DFT results

1. AlZn3P2 in C2/m: GGA-PBEsol formation energy 0.10 eV per atom
2. Fr2K2OCl2 in #139: optPBE-vdW formation energy -1.75 eV per atom